DFT results

Ti2HfCN2 in P-3m1, sulfur substitutional on nitrogen (site 3 of 3), 1 in every 16 substituted / PBEsol / near-Fermi-level density of states (DOS, window half-width ≈ 0.4 eV) 0.342 states/eV per atom
Ca2Pt3NiGe4 in P-4m2, neutral Ni-on-Pt antisite (5-fold site), 30-atom cell / r²SCAN+rVV10 / near-Fermi-level density of states (DOS, window half-width ≈ 0.4 eV) 0.471 states/eV per atom
Y3VPd12 in P4/mmm, neutral boron in an interstitial position, 32-atom supercell / r²SCAN+D3(BJ) / near-Fermi-level density of states (DOS, window half-width ≈ 0.4 eV) 0.350 states/eV per atom / spin polarization around the Fermi energy 30.06 % / net spin magnetisation per cell 2.734 μ_B / maximum atom-resolved spin moment 1.697 μ_B
MnAl in Pm-3m / r²SCAN+rVV10 / near-Fermi-level density of states (DOS, window half-width ≈ 0.4 eV) 0.512 states/eV per atom / spin polarization around the Fermi energy -37.59 % / maximum atom-resolved spin moment 3.347 μ_B; vs expt.: MnAl (τ, P4/mmm): ordered moment = 1.94 μB (for Mn)
BaMgPdAl in R3m, germanium substitutional on aluminum, 1 in every 8 substituted / MS-PBEl / near-Fermi-level density of states (DOS, window half-width ≈ 0.4 eV) 0.687 states/eV per atom
MgLa3Bi5 in P63/mcm, Cd substituting for Bi (8-fold site), 1 in 20 / PBEsol / near-Fermi-level density of states (DOS, window half-width ≈ 0.4 eV) 0.537 states/eV per atom
CuZnO2 in P3m1, bismuth substitutional on copper, 25% Bi-doped / PBEsol / near-Fermi-level density of states (DOS, window half-width ≈ 0.4 eV) 0.536 states/eV per atom
AgInSe2 in R-3m, Ti substituting for In, 1 in 7 / PBEsol / near-Fermi-level density of states (DOS, window half-width ≈ 0.4 eV) 0.302 states/eV per atom
Ni4Ga3Ge in R3 / HSE06 / near-Fermi-level density of states (DOS, window half-width ≈ 0.4 eV) 0.206 states/eV per atom
InAlBSb3 in Imm2, neutral Al vacancy, 30-atom cell / HISS / near-Fermi-level density of states (DOS, window half-width ≈ 0.4 eV) 0.197 states/eV per atom
ordered Ta0.75Nb0.25W in Pmmm, neutral niobium-on-tantalum antisite defect (site 1 of 2), 32-atom supercell / PBEsol / near-Fermi-level density of states (DOS, window half-width ≈ 0.4 eV) 0.724 states/eV per atom
Pd2CuSn in Pmmm, gold substitutional on palladium (site 3 of 5), 6.25% Au-doped / PBEsol / near-Fermi-level density of states (DOS, window half-width ≈ 0.4 eV) 0.463 states/eV per atom
Zr2NiSi3 in Fmmm, Ti substituting for Zr (next to 2 Ni and 10 Si), 1 in 8 / PBEsol / near-Fermi-level density of states (DOS, window half-width ≈ 0.4 eV) 0.310 states/eV per atom
SrRh2B2N in I4/mmm, calcium substitutional on strontium, 1 in every 5 substituted / LDA / near-Fermi-level density of states (DOS, window half-width ≈ 0.4 eV) 0.302 states/eV per atom
Hf5Zr2N2 in C2/m, carbon substitutional on nitrogen, 1 in every 8 substituted / r²SCAN / near-Fermi-level density of states (DOS, window half-width ≈ 0.4 eV) 0.808 states/eV per atom
2H-TaS2 in P63/mmc, Sb substituting for S, 1 in 16 / M11-L (remark: doubtful: the cells may differ in a second way, such as a distortion that only some of them made, so their differences needn't come from the stated change) / near-Fermi-level density of states (DOS, window half-width ≈ 0.4 eV) 0.621 states/eV per atom
Hf3Zr3TiN8 in R-3m, neutral C interstitial, 60-atom cell / HSE06 / near-Fermi-level density of states (DOS, window half-width ≈ 0.4 eV) 0.154 states/eV per atom
Fe2B in I4/mcm, gallium substitutional on boron, 12.5% Ga-doped / r²SCAN / near-Fermi-level density of states (DOS, window half-width ≈ 0.4 eV) 0.483 states/eV per atom / spin polarization around the Fermi energy -41.95 % / net spin magnetisation per cell 36.26 μ_B / maximum atom-resolved spin moment 2.451 μ_B
Pt3In7 in Im-3m, lithium substitutional on indium (4-fold site), 1 in every 28 substituted / HSE06 / near-Fermi-level density of states (DOS, window half-width ≈ 0.4 eV) 0.229 states/eV per atom
SrCaRu2O6 in Amm2 / r²SCAN+rVV10 / near-Fermi-level density of states (DOS, window half-width ≈ 0.4 eV) 0.627 states/eV per atom
RhCo3N in Pm-3m / r²SCAN / near-Fermi-level density of states (DOS, window half-width ≈ 0.4 eV) 0.864 states/eV per atom / spin polarization around the Fermi energy -79.07 % / maximum atom-resolved spin moment 1.831 μ_B
Bi2O2Te in I4/mmm / HSE06 / near-Fermi-level density of states (DOS, window half-width ≈ 0.4 eV) 0.024 states/eV per atom
NbFe4Pd in F-43m / r²SCAN-L / near-Fermi-level density of states (DOS, window half-width ≈ 0.4 eV) 0.864 states/eV per atom / spin polarization around the Fermi energy -36.05 % / maximum atom-resolved spin moment 2.273 μ_B
HfZr2Cr2N5 in C2/m / HSE06 / near-Fermi-level density of states (DOS, window half-width ≈ 0.4 eV) 0.217 states/eV per atom / spin polarization around the Fermi energy 3.59 % / maximum atom-resolved spin moment 2.794 μ_B
Zr4NbNi5Sn5 in R3m, germanium substitutional on tin (site 5 of 5), 1 in every 15 substituted / BEEF-vdW / near-Fermi-level density of states (DOS, window half-width ≈ 0.4 eV) 0.325 states/eV per atom
A15 Mo3Sn, tantalum substitutional on tin, 1 in every 8 substituted / vdW-DF3-opt1 / near-Fermi-level density of states (DOS, window half-width ≈ 0.4 eV) 0.629 states/eV per atom
Sc5ZrN6 in C2/m / PBEsol / near-Fermi-level density of states (DOS, window half-width ≈ 0.4 eV) 0.124 states/eV per atom / VRH shear modulus G 172.1 GPa / modulus of elasticity (Hill average) 410.6 GPa / isotropic Poisson ratio (VRH) 0.193 / longitudinal sound speed in the polycrystalline material 9.580 km/s / transverse wave speed c_T in a polycrystalline solid 5.907 km/s
Ru6IrAg in P4/mmm / LDA / near-Fermi-level density of states (DOS, window half-width ≈ 0.4 eV) 1.190 states/eV per atom
WCo2 in Fd-3m / HSE06 / near-Fermi-level density of states (DOS, window half-width ≈ 0.4 eV) 0.406 states/eV per atom / spin polarization around the Fermi energy 2.26 % / maximum atom-resolved spin moment 2.129 μ_B
TaSn4Se10 in P-3m1 / r²SCAN+rVV10 / near-Fermi-level density of states (DOS, window half-width ≈ 0.4 eV) 0.192 states/eV per atom
SrZnF5 in C2/c, La substituting for Sr, 1 in 4 / OFR2 (remark: doubtful: the average over energy may be far from the value at the Fermi level itself, and can even change the other way) / near-Fermi-level density of states (DOS, window half-width ≈ 0.4 eV) 0.552 states/eV per atom
Hf3Ti4TaN8 in R-3m, neutral Ti vacancy (site 1 of 2), 32-atom cell / HSE06 / near-Fermi-level density of states (DOS, window half-width ≈ 0.4 eV) 0.248 states/eV per atom